{"formula": "H interstitial defect in amorphous InGaZnO4, cooling rate = 3 K/ps", "case": "168-atom cell, configuration 1", "xc": "HSE06 + transition-state theory with r2SCAN prefactors", "remark": "a learned potential made the glass; the activation energy is too high, to judge by measurements; corrected for the glass's own relaxation", "effective activation energy of defect diffusion, charge state +1, 100 to 400 °C [eV]": 1.40, "common logarithm of the pre-exponential diffusion constant D₀ in cm² s⁻¹, charge state +1, 100 to 400 °C": -0.4}
{"formula": "O-site vacancy in amorphous quaternary In–Ga–Zn–O, In:Ga:Zn = 2:1:1", "case": "171-atom cell, configuration 2", "xc": "HSE06 + transition-state theory with r2SCAN prefactors", "remark": "a learned potential made the glass; not checked against measurements; corrected for the glass's own relaxation", "effective activation energy of defect diffusion, charge state +2, 100 to 400 °C [eV]": 1.03, "common logarithm of the pre-exponential diffusion constant D₀ in cm² s⁻¹, charge state +2, 100 to 400 °C": -2.2}